Simulation summary

Mn3Ir5 (Cmmm), neutral Mn vacancy, Mn-rich
functional: DFT (r2SCAN)
E_form: 2.95 eV

CsNaTiO3 (Cmcm), neutral O vacancy, O-rich
functional: DFT (r2SCAN)
E_form: 6.12 eV

rhombohedral PtSe2 (R-3m), V_{Se}^×, Se-rich regime
functional: DFT (r2SCAN)
E_form: 2.11 eV

K7Au3O2 (I4/mmm), neutral K vacancy, K-rich
functional: DFT (r2SCAN)
E_form: 1.86 eV

trigonal Pb5Bi2S8 (P-3m1), V_{S}^×, S-rich regime
functional: r²SCAN+rVV10
E_form: 1.92 eV

tetragonal TbPt2Be2 (P4/nmm), V_{Tb}^×, Tb-rich regime
functional: DFT (r2SCAN)
E_form: 4.06 eV

orthorhombic CaAg2Bi2 (Cmcm), V_{Bi}^×, Bi-rich regime
functional: r²SCAN+rVV10
E_form: 0.55 eV

tetragonal Ba3In2O6 (I4/mmm), V_{O}^×, O-rich regime
functional: r²SCAN+rVV10
E_form: 3.89 eV

monoclinic HgCd2S3 (Cc), V_{Cd}^×, Cd-rich regime
functional: r²SCAN+rVV10
E_form: 3.61 eV

hexagonal Y2In (P63/mmc), V_{In}^×, In-rich regime
functional: DFT (r2SCAN)
E_form: 2.86 eV

Cu2ZnSiS4 (Pmn21), neutral S vacancy, S-rich
functional: DFT (r2SCAN)
E_form: 3.03 eV

orthorhombic ordered CdTe0.2Se0.8 (Imm2), V_{Cd}^×, Cd-rich regime
functional: r²SCAN+rVV10
E_form: 2.85 eV

cubic Ca6MoO8 (Fm-3m), V_{O}^×, O-rich regime
functional: DFT (r2SCAN)
E_form: 5.94 eV

tetragonal Ag2HgGeTe4 (I-42m), V_{Te}^×, Te-rich regime
functional: r²SCAN+rVV10
E_form: 1.50 eV

HgGeS (P21/m), neutral S vacancy, S-rich
functional: DFT (r2SCAN)
E_form: 1.73 eV

monoclinic MgZrO3 (P21/c), V_{O}^×, O-rich regime
functional: DFT (r2SCAN)
E_form: 6.95 eV